Calculated properties

PBEsol gives substitutional silicon on the phosphorus site (Si_P) (site 3 of 3) in α-trizinc diphosphide (space group P42/nmc) (1/16 substitution) a unit cell dimension a of 7.963 Å, a c-axis length of 11.29 Å, an average distance from the dopant site to its 6 nearest neighbors of 2.423 Å and a volumetric strain based on volume per atom of 0.035 %.

PBEsol gives substitutional oxygen on the nitrogen site (O_N) (next to 1 Al and 3 Ga) in ordered Ga0.5Al0.5N (space group P3m1) (doped at 1 in 18, biaxially strained by -2% in the (0001) plane) a unit cell dimension a of 3.083 Å, a c-axis length of 5.187 Å, an average distance from the dopant site to its 4 nearest neighbors of 1.968 Å and a volumetric strain based on volume per atom of 0.774 %.

PBEsol gives substitutional lead on the titanium site (Pb_Ti) (next to 1 C and 5 N) in Hf2Ti6CN7 (space group I4/mmm) (1/12 substitution) a unit cell dimension a of 6.173 Å, a c-axis length of 8.766 Å, an average distance from the dopant site to its 6 nearest neighbors of 2.345 Å and a volumetric strain based on volume per atom of 4.350 %.

PBE predicts that Fe3PtPd2 (space group P4/mmm) has a unit cell dimension a of 2.716 Å, a c-axis length of 11.29 Å, a mass per unit volume of 11.46 g/cc, an average nearest-neighbor distance of 2.687 Å and a min. internuclear distance of 2.685 Å.

PBEsol gives substitutional sulfur on the selenium site (S_Se) in shandite-type Rh3Pb2Se2 (1/8 substitution) a unit cell dimension a of 5.717 Å, a c-axis length of 14.33 Å, an average distance from the dopant site to its 3 nearest neighbors of 2.283 Å and a volumetric strain based on volume per atom of -0.610 %.

r2SCAN gives ordered InP0.75Sb0.25 (space group P-43m) a unit cell dimension a of 6.068 Å, a mass per unit volume of 5.009 g/cc, an average nearest-neighbor distance of 2.609 Å and an average bond length from P to its 4 closest atoms of 2.589 Å.

PBE gives substitutional tantalum on the tungsten site (Ta_W) in a sheet of ordered W0.5Mo0.5Se2 (1/6 substitution) a unit cell dimension a of 3.330 Å, a cell parameter along the b axis of 5.767 Å, a geometric thickness (center to center of the outermost atoms) of 3.384 Å, an average distance from the dopant site to its 6 nearest neighbors of 2.585 Å and a relative change in area per atom of 0.506 %.

PBE predicts that substitutional chlorine on the nitrogen site (Cl_N) (next to 2 Hf and 4 Zr) in ordered Hf0.2Zr0.8N (space group I4/m) (1/20 substitution) has a unit cell dimension a of 7.311 Å, a c-axis length of 4.625 Å, an average distance from the dopant site to its 6 nearest neighbors of 2.554 Å and a volumetric strain based on volume per atom of 2.631 %.